{"compound": "the gas-phase protolysis Ru(C2H5)Cp(CO)2 + HBr → RuCpBr(CO)2 + C2H6", "method": "ωB97M-V//ωB97X-D3(BJ)", "remark": "this method missed its lab check on activation energies", "transition-state enthalpy at 298 K (relative to the separated reactants, singlet path, step 2 of 2) [kJ/mol]": 38.4}
{"compound": "TiB₂", "space_group": "#191", "system": "Ti-site Pt, rich limits from the elemental reference phases or the onset of spontaneous vacancy formation, neglecting secondary compound phases", "method": "PBEsol on r²SCAN geometries", "remark": "not checked against measurements; may not be converged with the cell's size", "solution energy (Ti-rich, Pt from bulk Pt) [eV]": 5.92, "solution energy (B-rich, Pt from bulk Pt) [eV]": 2.53}
{"compound": "w-AlN", "system": "defect pair of Al-site Ge and Al-site Si, charge -1, spin 1/2, about Cs symmetry, nucleus: Al with 4 N at 1.83 to 1.95 Å, 3.24 Å from the atom with the most spin, mean of 2 alike", "method": "HSE06 hybrid DFT", "remark": "this charge is never the stable one", "quadrupole coupling eQVzz/h of ²⁷Al [MHz]": 3.62, "field-gradient asymmetry η": 0.45, "net spin on the atom (in its Voronoi cell) [electrons]": 0.005, "net s spin on the atom (in its PAW sphere) [electrons]": 0.001, "net p spin on the atom (in its PAW sphere) [electrons]": 0.001, "net d spin on the atom (in its PAW sphere) [electrons]": 0.001}
{"compound": "amorphous Ga2O3", "system": "O atom (bonded to 3 Ga; 1.99 Å from the defect) at interstitial H (charge -1; as a hydroxyl; nearest metals Ga at 2.4 Å, Ga at 2.5 Å, Ga at 2.7 Å, Ga at 2.9 Å and Ga at 3.2 Å)", "method": "LAK on r²SCAN geometries", "remark": "such values missed their lab check; a learned potential made the glass; metals trap two of the electrons; includes a lasting rearrangement of the glass; the sign means little, as η is near 1", "quadrupole coupling C_Q of ¹⁷O [MHz]": -3.98}
{"compound": "SiO2 on Si3N4", "system": "N atom (bonded to 2 Si at 1.61 Å with an angle of 122°; 3.3 Å from the defect's centre; 6.4 Å into the amorphous Si3N4 from the other interface) at interstitial Si (charge -2; 5.8 Å into the amorphous Si3N4 from the interface) in a stack", "method": "PBEsol ΔSCF on HSE06 geometries", "remark": "atoms' shifts narrowly missed their lab check; one small model of the interface; includes a wider rearrangement of the stack; a bond of the stack has broken", "core-level N 1s binding-energy shift (relative to the mean line inside the amorphous Si3N4 without the defect) [eV]": -3.13, "initial-state part of the N 1s shift (relative to the mean line inside the amorphous Si3N4 without the defect) [eV]": -3.08, "final-state (screening) part of the N 1s shift (relative to the mean line inside the amorphous Si3N4 without the defect) [eV]": -0.05}
{"compound": "the reaction ZrI4* + AlH3* → AlH3I* + ZrI3* on Al-terminated D023-ZrAl3(110)", "method": "harmonic transition-state theory on optB88-vdW//rev-vdW-DF2", "remark": "the same calculation in rev-vdW-DF2 missed its lab check on barriers", "log10 of the forward rate constant in s⁻¹ (200 °C, per site at unit coverages)": 4.1, "log10 of the forward rate constant in s⁻¹ (300 °C, per site at unit coverages)": 5.5, "log10 of the forward rate constant in s⁻¹ (400 °C, per site at unit coverages)": 6.5, "log10 of the backward rate constant in s⁻¹ (300 °C, per site at unit coverages)": 8.8}
{"compound": "Si3H8 adsorbed on Si-terminated PtSi(011) (axes b < a < c) precovered with 3.8 CH3 per nm²", "system": "surface cell area 1.58 nm²", "method": "rev-vdW-DF2", "net Bader charge on the adsorbate [e]": -0.04, "work function change on adsorption [eV]": 0.08, "highest harmonic wavenumber of the adsorbate [cm-1]": 2157}
{"compound": "diamond cubic Si", "system": "defect pair of a substitutional Au atom and the Li interstitial, charge -1, spin 1/2, about C1 symmetry, nucleus: Si with 4 Si at 2.33 to 2.36 Å, 5.92 Å from the atom with the most spin", "method": "DD-PBE0 on HSE06 geometries", "net spin on the atom (in its Voronoi cell) [electrons]": 0.026}
{"compound": "wurtzite GaN", "system": "defect pair of N-site P and a N vacancy, spin magnetic moments of 0 and 1 μB in charge states +3 and +2, respectively", "method": "HSE06 + one-dimensional multiphonon theory", "remark": "one charge is never the lowest (negative U); the repulsion is overstated; such values missed their lab check badly, and real capture can be far faster", "direct multiphonon capture cross-section at 300 K (hole capture at charge +2) [cm²]": 3.9e-20, "direct multiphonon capture cross-section at 150 K (hole capture at charge +2) [cm²]": 1.4e-21, "direct multiphonon capture cross-section at 450 K (hole capture at charge +2) [cm²]": 1.7e-19, "direct multiphonon capture coefficient at 300 K (hole capture at charge +2) [cm³/s]": 3.9e-13, "activation energy of the capture cross-section near 300 K (hole capture at charge +2) [eV]": 0.10}
{"compound": "cubic In₂O₃", "system": "defect pair of In-site Mg and an O vacancy, In sublattice position coordinated by 6 O atoms, mean separation 2.19 Å, total spin magnetization 1 μB (charge state +2), 0 μB (charge state +1), metastable state of the +1 defect", "method": "r2SCAN meta-GGA", "remark": "one charge would lose its carrier to a band; depends on the cell's size; such values missed their lab check", "effective phonon energy (charge +2, along the +2/+1 configuration coordinate) [meV]": 19, "relaxation energy (charge +1, from the geometry of charge +2) [eV]": 0.36, "Huang Rhys factor (charge +1, from the geometry of charge +2)": 7.0, "effective phonon energy (charge +1, along the +2/+1 configuration coordinate) [meV]": 37, "emission width at 0 K (electron capture at charge +2) [eV]": 0.37}
{"compound": "the reaction Si3H8* → SiH3SiH2* + SiH3* on Si-terminated tetragonal MoSi2(112) precovered with 9.7 CO per nm²", "system": "1.24 nm² cell", "method": "rev-vdW-DF2", "remark": "this method missed its lab check on clean surfaces' barriers; the layer has a lower arrangement that the search missed; the surface itself rearranges; counts from the reactant's rearranged layer; may include a further rebuilding of the surface; only an estimate, as no saddle converged", "energy of the transition state relative to the gas-phase reactant [eV]": 2.35}
{"compound": "Ag atom inserted into amorphous SiOCN containing 11% H", "system": "defect charge +1, E_F at mid-gap, mean over cells (lowest-energy site in each)", "method": "PBEsol on r²SCAN geometries", "remark": "not checked against measurements; the glass is a bond-switching model", "solution energy (against bulk Ag) [eV]": 2.19, "solution energy (against a free Ag atom) [eV]": -0.89}
{"compound": "amorphous HfO2 between Pt(111) electrodes", "system": "Pt atom (bonded to 1 N at 1.96 Å, 7 Pt at 2.71 to 2.83 Å and 1 Hf at 3.50 Å; bonded to the added N; in the electrode's outer plane) at interstitial N (0.9 Å outside the electrode's outer plane) in a stack", "method": "r²SCAN ΔSCF", "remark": "atoms' shifts narrowly missed their lab check; one small model of the interface; the stack has a lower, rebuilt form", "core-level Pt 4f binding-energy shift (relative to the mean line inside the electrode without the defect) [eV]": 0.52}
{"compound": "zinc-blende GaAs", "space_group": "#216", "system": "Ga-site Ta, charge +1, spin 1/2, about D2d symmetry, nucleus: Ga with 4 As at 2.45 to 2.50 Å, 4.04 Å from the atom with the most spin, mean of 4 alike", "method": "r²SCAN on HSE06 geometries", "remark": "the isotropic part lacks core polarization; in a test radical the isotropic part was over 25% off the all-electron value", "isotropic ⁶⁹Ga hyperfine coupling a [MHz]": 5.28, "axial ⁶⁹Ga hyperfine coupling b (A∥ = a + 2b) [MHz]": -0.77}
{"compound": "rhombohedral LaAlO₃", "space_group": "#167", "system": "O-site N, spin magnetic moments of 1 and 0 μB in charge states +4 and +3, respectively", "method": "HISS + one-dimensional multiphonon theory with HSE06 coupling", "remark": "it has rearranged away from the named sites; the repulsion is overstated; such values missed their lab check badly, and real capture can be far faster", "direct multiphonon capture cross-section at 300 K (hole capture at charge +3) [cm²]": 2.5e-20}
{"compound": "second Si–N cleavage intermediate of Si(NH₂)₂(OH)-N(SiH₃)₂ (SiN_x cluster model) in water with H₂PO₄⁻ as the attacking species", "system": "3 further explicit waters, etchant at 1 mol/L, associative path; at this point: adduct", "method": "ωB97M-V/SMD//B3LYP-D4", "Si-N Wiberg bond order (bond to the leaving group)": 0.66, "intrinsic atomic orbital charge on the central Si [e]": 1.75, "intrinsic atomic orbital charge on the leaving N [e]": -1.34}
{"compound": "(101)-oriented alpha-cristobalite SiO₂ with a silanol number of 4.9 OH/nm2 (all single silanols)", "system": "reaction O-InMe2* + OH → O-InMe(OH)* + Me (ligand's substitution by a radical; following O-H* + InMe3 → O-InMe2* + CH4; the grafted In is bonded to one O and one OH of the surface), 1.63 nm² supercell", "method": "r²SCAN+rVV10", "highest occupied level of the slab (before the step, relative to vacuum) [eV]": -6.59, "lowest unoccupied level of the slab (before the step, relative to vacuum) [eV]": -1.40, "highest occupied level of the slab (after the step, with any gaseous product gone, relative to vacuum) [eV]": -7.23, "lowest unoccupied level of the slab (after the step, with any gaseous product gone, relative to vacuum) [eV]": -1.72}
{"compound": "HI* → H* + I* on Si-terminated tetragonal WSi₂(112) with 14.5 preadsorbed F atoms per nm²", "system": "surface cell area 1.24 nm²", "method": "harmonic transition-state theory on rev-vdW-DF2", "remark": "this method missed its lab check on clean surfaces' barriers; the layer has a lower arrangement that the search missed; the surface itself rearranges; counts from the reactant's rearranged layer; the top may be too high, as its layer is in a higher form than the reactant's; may include a further rebuilding of the surface", "log10 of the reaction probability per collision from the gas (300 °C, if the layer doesn't block it)": -5.7}
{"compound": "clean monoclinic HfO₂(-111) surface", "system": "one impact of a neutral 25 eV Cl atom, 0° incidence, aim 0.1 Å from the highest Hf atom, line of flight 1.69 Å from O at 0 Å and 0.10 Å from Hf at −0.9 Å relative to the top, T_slab = 0 K", "method": "r²SCAN molecular dynamics", "remark": "the total energy wasn't well conserved; one trajectory, not a mean", "greatest recoil energy of any of the slab's O atoms [eV]": 1.90, "greatest recoil energy of any of the slab's Hf atoms [eV]": 11.72}
{"compound": "amorphous MgAl2O4", "system": "one H2 molecule, at one cell's bottleneck, in a ring of 2 Al, 2 Mg and 4 O atoms, centred 1.86 Å from the nearest atom of the undisturbed glass, closest contact H to O 1.84 Å, at the transition state", "method": "r²SCAN+rVV10", "remark": "a learned potential made the glass", "Bader charge of the molecule [e]": -0.07, "bond length in the molecule [Å]": 0.747, "largest displacement of an atom of the glass [Å]": 0.36, "strain energy of the glass [eV]": 0.41}
{"compound": "surface reaction CH₃CH* → CH₂CH* + H* over θ-CuAl₂(101) (Al/Cu termination)", "method": "optB88-vdW//rev-vdW-DF2", "remark": "not checked against measurements", "reaction energy (each species adsorbed separately) [eV]": 0.05}
{"compound": "gas-phase ion-pair formation e⁻ + BPhCl2 → BCl2⁺ + Ph⁻ + e⁻", "method": "CCSD(T)//ωB97X-D3(BJ)", "remark": "not checked against measurements", "thermochemical threshold energy at 0 K [eV]": 11.35}
{"compound": "indium zinc oxide (amorphous, 2 In per 1 Zn)", "system": "O atom (bonded to 4 In; 2.95 Å from the defect) at an O vacancy with one H 3.1 Å away (charge -1; as H on metal; the missing O was bonded to 3 In; the metals nearest to the vacant site are In at 1.5 Å, In at 2.1 Å, In at 2.4 Å, Zn at 2.4 Å and In at 3.6 Å)", "method": "r2SCAN meta-GGA", "remark": "such values missed their lab check; a learned potential made the glass; it may ionize in a larger cell; metals trap two of the electrons, and in HSE06 such forms are almost never as stable as charge +1; includes a lasting rearrangement of the glass", "quadrupole coupling C_Q of ¹⁷O [MHz]": -2.07, "field-gradient asymmetry η": 0.48}
{"compound": "Cu", "space_group": "#225", "system": "(100) cleavage through a layer of substitutional Ni on Cu sites, Γ_Ni = 3.92 nm⁻² (1 per 4 primitive 2D cells), cell charge q = 0, cleaved between atomic planes spaced by 1.79 Å", "method": "RPBE on rescaled r²SCAN geometries", "remark": "not checked against measurements", "relaxed work of separation (both faces together) [J/m²]": 2.70}
{"compound": "TiN", "space_group": "Fm-3m", "system": "ordered alloy with S on 1 of 8 N sites, neutral Ti8N7S cell of symmetry Fm-3m, in tension along [100], other stresses relaxed", "method": "r2SCAN meta-GGA", "volume change (at 1% tensile strain) [%]": 0.7, "volume change (at 2.5% tensile strain) [%]": 1.7, "volume change (at 5% tensile strain) [%]": 3.4, "volume change (at 7.5% tensile strain) [%]": 5.2, "volume change (at 10% tensile strain) [%]": 6.8, "volume change (at 12.5% tensile strain) [%]": 8.4}
{"compound": "H-capped Ge(111) (H:Ge = 1:1 in the top layer) carrying 7.2 adsorbed O per nm²", "system": "1.25 nm² surface cell", "method": "r²SCAN+rVV10", "remark": "from a provisional projection", "mean ICOHP of the intact back bonds to Ge before the modification (surface Ge bonded to 1 O of the added atoms) [eV]": -5.29, "mean ICOHP of the intact back bonds to Ge after the modification (surface Ge bonded to 1 O of the added atoms) [eV]": -5.38}
{"compound": "BN", "space_group": "#216", "system": "primary B recoil, E_PKA = 27.1 eV, one run, T = 0 K, 184 atoms, CN = 4 (N), initial velocity ≈3° off [110] and 38° off the PKA→bonded neighbor vector, impact parameter b = 0.1 Å to B 2.5 Å ahead", "method": "r²SCAN molecular dynamics", "time of the highest potential energy [fs]": 27.5, "distance of the struck atom from its site (at the highest potential energy) [Å]": 2.48, "closest B-B approach in the cell [Å]": 1.33, "closest B-N approach in the cell [Å]": 1.12, "closest N-N approach in the cell [Å]": 2.11}
{"compound": "the reactant complex of the gas-phase ligand exchange TiH3I + AlH3 → TiH4 + AlH2I", "system": "singlet", "method": "ωB97X-D3(BJ)", "Ti-I distance (bond that the reaction breaks) [Å]": 2.53, "Ti-I Mayer bond order (bond that the reaction breaks)": 1.16, "Al-H distance (bond that the reaction breaks) [Å]": 1.68, "Al-H Mayer bond order (bond that the reaction breaks)": 0.59, "Ti-H distance (bond that the reaction forms) [Å]": 1.90, "Ti-H Mayer bond order (bond that the reaction forms)": 0.38}
{"compound": "clean CaO(100) surface", "system": "top Ca atom (originally bonded to 5 O) carrying 2 Cl (the surface has 2 H on its O atoms), 1.37 nm² surface cell", "method": "r²SCAN+rVV10", "remark": "a state may be metastable", "Bader charge of the Ca atom [e]": 1.57, "total Bader charge of the ligands [e]": -1.62, "outward displacement of the Ca atom [Å]": 0.32, "length of the Ca atom's shortest bond to the surface [Å]": 2.30, "number of the Ca atom's remaining bonds to the surface": 5}
{"compound": "atomic Si on a single PtSe₂ sheet (1T polytype, isolated adatom)", "method": "r²SCAN+rVV10", "remark": "the adatom is metastable, as it's lower once it enters or rearranges the surface", "distance to the nearest Pt atom (at its lowest site) [Å]": 2.34, "height above the clean surface's outermost atom (at its lowest site) [Å]": 0.94, "Bader charge (at its lowest site) [e]": 1.04, "magnitude of its Hirshfeld spin moment (at its lowest site) [μB]": 0.00}
{"compound": "Mo(CO)₆* + O* → Mo(CO)₅* + CO₂* on Mo(321) (10.8 O/nm² precoverage)", "system": "surface cell area 1.67 nm²", "method": "harmonic transition-state theory on optB88-vdW//rev-vdW-DF2", "remark": "the same calculation in rev-vdW-DF2 missed its lab check on clean surfaces' barriers; an adsorbed state may be short-lived; the barrier may be too high, as the path starts above the reactants' lowest state; may be too fast, as any rise to the separated fragments isn't counted", "log10 of the forward rate constant in s⁻¹ (200 °C, per site at unit coverages)": -30.8, "log10 of the forward rate constant in s⁻¹ (300 °C, per site at unit coverages)": -23.5, "log10 of the forward rate constant in s⁻¹ (400 °C, per site at unit coverages)": -18.3}
{"compound": "CaF₂", "space_group": "#225", "system": "defect pair of Ca-site La and Ca-site Na, charge 0, atom: Na with 8 F at 2.35 to 2.51 Å, part of the defect", "method": "PBEsol ΔSCF on r²SCAN geometries", "remark": "such values missed their lab check, which had only other elements", "core-level Na 1s binding-energy shift (relative to Na on Ca's site at charge -1) [eV]": 0.54}